DFT results

CoSiN2 (space group P63/mmc), on the lattice of CoCN2 by DFT (PBEsol) → density of states within about 0.2 eV of the Fermi level 0.737 states/eV per atom
PdTeO3 (space group P21/m) by LDA (VWN) → calculated band gap 0.44 eV
ditungsten boride (W₂B) (space group I4/mcm), uniaxially strained by +1.5% along [100] by PET-OMAD-S (machine-learned potential) → lowest optical phonon at the zone centre (negative if imaginary) 17.58 cm⁻¹
gamma′-Ni3Al (space group Pm-3m), +1.6% biaxial strain in the (001) plane by EAM (force field) (remark: without LO-TO splitting) → highest zone-center phonon 379 cm-1
NiFe₂Mn (space group I4/mmm), under biaxial strain of +1% in the (001) plane by MEAM (force field) → energy relative to the unstrained cell 0.869 meV/atom, mean in-plane stress, positive in tension 1.112 GPa
Pb₂Tl₂S₃ (space group C2/m) by HSE06 hybrid DFT → calculated band gap 0.89 eV
InGaSb2Se2 (space group Pm) by DFT-LDA → calculated band gap 0.56 eV
HfCuYS₄ (space group Imma) by PET-OMAD-S (machine-learned potential) → lowest optical phonon at the zone centre (negative if imaginary) 49.45 cm⁻¹, mean lattice thermal conductivity at 300 K 2.646 W/(m K), mean lattice thermal conductivity at 300 K with a single isotope of each element 2.652 W/(m K)